Q: What does PBEsol give for the RP-type layered perovskite Ca₄Sn₃O₁₀ (P21/c, zero stress, ideal RP cell axes, a ≤ b) (remark: not checked against measurements; the Ruddlesden-Popper cell can't hold tilts that may lower it)?
A: The mean bond angle at the anions that join octahedra is 145.6 degrees and the largest deviation of a cell angle from 90° is 1.8 degrees.

Q: What does HSE06 give for a C dopant on an O site in HZO (HfZrO₄) [Cmmm, #65] (at the 4g position coordinated by 1 Hf and 2 Zr atoms, mean bond length 2.10 Å) (remark: a further charge may be stable)?
A: The highest stable charge is 4 e and the lowest stable charge is -2 e.

Q: What does r²SCAN give for a Ga atom (bonded to 6 O at 1.89 to 2.28 Å) in amorphous In-Ga oxide (In:Ga = 1:2) (defect-free, quenched sample 2) (remark: such values missed their lab check; a learned potential made the glass; the sign means little, as η is near 1)?
A: The quadrupole coupling C_Q of ⁷¹Ga is 13.2 MHz and the field-gradient asymmetry η is 0.97.

Q: What does HSE06 give for a molecule of N₂ occupying an interstice of an amorphous InGaZnO₄ network quenched at 270 kelvin per picosecond (next to a void, where at charge 0 it settles as molecular N₂, both N atoms lacking metal bonds, Fermi level at the bottom of the conduction band, N₂ gas as the reference state) (remark: a learned potential made the glass; not checked against measurements; without dispersion; one site in one model)?
A: The formation energy (charge 0) is 0.89 eV.

Task: estimate the PBEsol ΔSCF on r2SCAN+rVV10 geometries result for an O atom (bonded to C and Ge; O-C 1.41 Å, O-Ge 1.88 Å) of gaseous bis(1-dimethylamino-2-methyl-2-propoxo)germanium (Ge(dmamp)2) (isolated molecule).
Answer: core-level O 1s binding energy (from the vacuum level, calibrated to one measured line) 535.71 eV and core-level O 1s binding-energy shift (relative to O bonded to 2 H in gaseous H2O) -4.19 eV

Task: estimate the DD-PBE0 result for H interstitial in amorphous In₂O₃ (site mean) (remark: a learned potential made the glass; leaves out levels buried in the valence band, so may be too shallow).
Answer: filled Kohn-Sham level of H relative to the conduction band minimum (charge -1) -2.17 eV

Task: estimate the scalar-relativistic CCSD(T) result for the H–Lu pair (neutral atoms, isolated) (lowest-energy electronic solution found, vs. two non-interacting atoms) (remark: not checked against measurements).
Answer: interaction energy (0.07 Å apart) 7824.6 eV, interaction energy (0.1 Å apart) 4465.9 eV, interaction energy (0.125 Å apart) 3067.8 eV, interaction energy (0.15 Å apart) 2210.1 eV, interaction energy (0.2 Å apart) 1239.0 eV and interaction energy (0.25 Å apart) 748.4 eV

Task: estimate the r2SCAN+rVV10 result for Ag5 adsorbed on clean wurtzite ZnO(101̄0) (not reacted with the substrate) (remark: this method missed its lab check; the heaped form may be barely stable, or a saddle).
Answer: energy of the heaped or upright form less the flat-lying form 0.58 eV

Task: estimate the r2SCAN+rVV10 result for wurtzite-structure GaN containing 25 at.% calcium and 12.5 at.% tantalum relative to total cations (fully relaxed Ga₃₀Ca₁₂Ta₆N₄₈ supercell, one special quasi-random structure).
Answer: volume per cation site 26.33 Å³, c/a ratio 1.611 and mean internal parameter u 0.3837

Task: estimate the transition-state theory on rev-vdW-DF2//r2SCAN+rVV10 result for the reaction O-H* + SiH2I2 → O-SiH2I* + HI on methylated amorphous SiO₂ as a model for SiOCH, with 2.8 Si–CH₃ nm⁻² and 1.4 OH nm⁻² (supercell area 1.45 nm², p_gas = 10 Pa) (remark: this method missed its lab check on sticking probabilities; one patch of a glass that a learned potential made; the slab may have a lower form).
Answer: log10 of the net rate per site in s⁻¹, ignoring competing reactions (150 °C) -6.8, log10 of the net rate per site in s⁻¹, ignoring competing reactions (250 °C) -5.9, log10 of the net rate per site in s⁻¹, ignoring competing reactions (350 °C) -5.2 and log10 of the net rate per site in s⁻¹, ignoring competing reactions (450 °C) -4.7

Task: estimate the ωB97M-V//ωB97X-D3(BJ) result for the gas-phase ion-pair formation e⁻ + SnHMe3 → SnHMe2⁺ + CH3⁻ + e⁻ (remark: not checked against measurements).
Answer: thermochemical threshold energy at 0 K 9.57 eV

Task: estimate the scalar-relativistic r2SCAN result for the Sr–Bi pair (neutral atoms, isolated) (lowest state found, V(r)/(Z_1Z_2e²/4πε_0r)) (remark: not checked against measurements; lacks spin-orbit coupling, which matters here).
Answer: screening function (1.1 Å apart) 0.00477, screening function (1.2 Å apart) 0.00354, screening function (1.3 Å apart) 0.00266, screening function (1.4 Å apart) 0.00199, screening function (1.5 Å apart) 0.00149 and screening function (1.6 Å apart) 0.00111

Q: What does scalar-relativistic r2SCAN give for the Sb–Ir pair (neutral atoms, isolated) (putative electronic ground state)?
A: The highest occupied orbital energy (0.4 Å apart) is -5.73 eV, the highest occupied orbital energy (0.45 Å apart) is -5.70 eV, the highest occupied orbital energy (0.5 Å apart) is -5.29 eV, the highest occupied orbital energy (0.6 Å apart) is -2.27 eV, the highest occupied orbital energy (0.7 Å apart) is -3.37 eV and the highest occupied orbital energy (0.8 Å apart) is -4.22 eV.

Q: What does B3LYP-D4/C-PCM give for the first transition state in the aqueous cleavage of the Si-Ge bond of Si(GeH3)(OH)2-GeH3 (a cluster model of SiGe) by OH⁻ with N(CH3)4⁺ (3 further explicit waters, etchant at 1 mol/L, its parts already together, associative path; at this point: Si-O forms)?
A: The Si-Ge distance (bond to the leaving group) is 2.424 Å, the magnitude of the imaginary frequency is 158 cm-1, the Si-O distance (forming bond) is 2.453 Å and the angle between the forming bond and the bond to the leaving group is 176 degrees.

Task: estimate the r2SCAN ΔSCF on HSE06 geometries result for the mean line of the regular Si atoms inside the amorphous SiO2 in a stack of a-SiO₂/(010) β-Ga₂O₃ heterostructure (remark: one small model of the interface).
Answer: core-level Si 2p binding energy (from the valence band maximum of β-Ga2O3, calibrated to one measured line) 100.52 eV

Q: What does ωB97M-V/SMD//B3LYP-D4 with 12 explicit outer waters plus a DLPNO-CCSD(T) correction found without them give for the aqueous-phase reaction [Sn(H₂O)₅]²⁺ + NH₃ → [Sn(NH₃)(H₂O)₅]²⁺ (remark: the same calculation in ωB97M-V/SMD missed its lab check; the method's mean absolute error on like measurements is 2.3 log units)?
A: The log10 of the binding constant at 25 °C is 0.3.

Q: What does harmonic transition-state theory on optB88-vdW//rev-vdW-DF2 give for the F-transfer step from adsorbed ZnF₂ to the Ir(111) surface, ZnF₂* → ZnF* + F* (remark: the same calculation in rev-vdW-DF2 missed its lab check on barriers)?
A: The log10 of the forward rate constant in s⁻¹ (200 °C) is 10.5, the log10 of the forward rate constant in s⁻¹ (300 °C) is 10.8, the log10 of the forward rate constant in s⁻¹ (400 °C) is 11.0, the log10 of the backward rate constant in s⁻¹ (300 °C, per site at unit coverages) is 11.2 and the log10 of the reaction probability per collision from the gas (300 °C) is 0.0.

Q: What does RPBE//r2SCAN+rVV10 give for the ligand transfer F* + GeCl4 → Cl* + GeFCl3, which hands Cl to a top Zr atom (originally bonded to 6 F) on (100) face of β-ZrF₄ (A = 1.54 nm² per surface cell) (remark: r2SCAN+rVV10 missed its lab check on barriers)?
A: The activation barrier (from the adsorbed state) is 0.77 eV, the transition-state energy (relative to the separated reactants) is 1.42 eV, the reverse barrier (from the adsorbed products) is 0.25 eV and the overall barrier (largest rise from any state to a later one, desorption included) is 1.42 eV.

Task: estimate the r2SCAN ΔSCF on r2SCAN+rVV10 geometries result for a C atom (in C6H15NSi; bonded to 3 H and C; one of 4 alike) of reacted SiH3(NiPr2) (split into C6H15NSi (on Al and Ru) and 2 × H (on Ru)) on bare RuAl(110) surface (adsorbate coverage of 1.00 per nm²) (remark: not checked against measurements; other products may be lower).
Answer: initial-state part of the C 1s shift (relative to C bonded to 3 H and C in gaseous SiH3(NiPr2), after adding the adsorbate-free surface's work function) 1.08 eV

Task: estimate the ωB97M-V/SMD//B3LYP-D4 result for the aqueous-phase conversion of Nb(O)(OH)₂(ONb(O)(OH)₂) and H₃PO₄ into P(O)(OH)₂(ONb(O)(OH)₂) and Nb(O)(OH)₃ (solutes in molecular (undissociated) form, 1 M in pure water, implicit solvation only) (remark: checked against only a few measurements).
Answer: Gibbs energy of reaction at 25 °C -0.2 kJ/mol and electronic energy of reaction 1.9 kJ/mol

Q: What does r2SCAN+rVV10 give for P42/nmc ZrO₂ containing 3.12 cation% Sn and non-compensating O vacancies on 1.56% of the O sublattice (fully relaxed Zr₃₁SnO₆₃ supercell, one special quasi-random structure) (remark: not checked against measurements)?
A: The mean optical permittivity is 5.18.

Q: What does ωB97M-V/SMD//B3LYP-D4 with no outer waters give for the aqueous species Ti(OH)₄(H₂O)⁻ (trigonal bipyramidal, doublet)?
A: The lowest Wiberg bond order from Ti to hydroxide is 0.62, the highest Wiberg bond order from Ti to hydroxide is 0.68 and the Wiberg bond order from Ti to water is 0.22.

Q: What does HSE06 (partly with r2SCAN force constants) + T-matrix and Boltzmann transport give for a H dopant on an O site in alpha-alumina [R3̄c, #167] (defects of charge +1 at 1×10²⁰ cm⁻³, no scattering by free electrons or holes, mean over crystal directions) (remark: the same calculation in r2SCAN missed its lab check on dopants that give free carriers)?
A: The lattice thermal conductivity at 300 K (with only the defect's mass change) is 37.0 W/(m K).

Task: estimate the PBEsol result for Lu-doped monoclinic ZrO₂ (P21/c) with Lu on 18.8% of cation sites and charge-compensating vacancies on 4.69% of O sites (fully relaxed Zr₂₆Lu₆O₆₁ supercell, one special quasi-random structure) (remark: the monoclinic phase is strongly distorted).
Answer: mean static permittivity (at fixed strain) 20.2, lowest principal static permittivity (at fixed strain) 18.0, middle principal static permittivity (at fixed strain) 20.8 and highest principal static permittivity (at fixed strain) 21.8

Task: estimate the r2SCAN on r2SCAN+rVV10 geometries result for a free-standing (101)-oriented anatase TiO₂ film (I41/amd, 4 cation layers thick) (bare surfaces) (remark: not checked against measurements).
Answer: surface energy (mean of both faces) 0.67 J/m² and magnitude of the difference between its faces' vacuum levels 0.00 eV

Q: What does PBEsol (partly with r2SCAN force constants) + T-matrix and Boltzmann transport give for a Sn dopant on a Mg site in magnesium oxide (MgO) (charge state +2, free-carrier scattering neglected, defect concentration 1 × 10²⁰ cm⁻³) (remark: the same calculation in r2SCAN missed its lab check on dopants that give free carriers; the defect's scattering is probably a little low)?
A: The lattice thermal conductivity at 300 K (free paths limited by boundaries to 20 nm) is 16.1 W/(m K), the lattice thermal conductivity at 300 K (free paths limited by boundaries to 100 nm) is 24.0 W/(m K) and the lattice thermal conductivity at 300 K (free paths limited by boundaries to 1000 nm) is 31.0 W/(m K).

Task: estimate the PBEsol result for Si substituting for W at the (211) twin boundary in C11b WSi₂ (one antisite atom per 0.85 nm²) (remark: not checked against measurements).
Answer: segregation energy from a substitutional site in bulk WSi2 (negative if bound) (most stable site) -2.27 eV

Q: What does LDA give for wurtzite-structure GaN containing 25 at.% magnesium and 12.5 at.% niobium relative to total cations (fully relaxed Ga₃₀Mg₁₂Nb₆N₄₈ supercell, one special quasi-random structure) (remark: the same calculation in r2SCAN+rVV10 missed its lab check)?
A: The optical permittivity perpendicular to c is 6.17 and the optical permittivity along c is 6.50.

Q: What does rev-vdW-DF2 give for Co substitutional at the Hf site of freestanding single-layer 1T-HfS₂ (remark: a carrier spreads over the cell; its spin or shape changed in this method; not checked against measurements)?
A: The formation energy when neutral (from hcp Co and hcp Hf) is 5.24 eV.

Q: What does LC-ωPBE-D3(BJ)/SMD//B3LYP-D4 give for the aqueous reaction of OH⁻ and N(CH₃)₄⁺ with Si(NHSiH₃)₃-NH₂ (a model cluster for Si3N4) that breaks the Si–N bond (with 3 extra water molecules treated explicitly, 1 mol L⁻¹ preassembled etchant, via an associative pathway) (remark: this method missed its lab check)?
A: The Gibbs energy of the product complex relative to the separated reactants (25 °C) is -56.9 kJ/mol.

Task: estimate the r²SCAN result for V_O–2H complex near the interface of a-Al₂O₃ on a-InGaZn₄O₇ (z = 0.2 Å into amorphous InGaZn₄O₇, with z = 0 at interface 2) (remark: one site in one model; a lower structure may be missing; the passivant doesn't stay bonded at the defect; includes a wider rearrangement of the stack; not checked against measurements).
Answer: binding energy (positive if bound) relative to 2 separate atoms of interstitial H 6.9 Å into the amorphous InGaZn4O7 (Fermi level at the VBM of amorphous InGaZn4O7) -0.51 eV and binding energy (positive if bound) relative to 2 separate atoms of interstitial H 6.9 Å into the amorphous InGaZn4O7 (Fermi level at mid-gap of amorphous InGaZn4O7) -0.51 eV

Q: What does PBEsol give for rhodium (Rh) [Fm3̄m, #225] ([100] tensile test under a steady hydrostatic tensile preload of 2 GPa, otherwise free to deform, stress and strain zeroed after preloading) (remark: past the first instability in r2SCAN)?
A: The true tensile stress (at 27.5% tensile strain) is 38.4 GPa, the true tensile stress (at 30% tensile strain) is 38.7 GPa, the true tensile stress (at 32.5% tensile strain) is 38.6 GPa, the true tensile stress (at 35% tensile strain) is 38.2 GPa and the true tensile stress (at 37.5% tensile strain) is 37.5 GPa.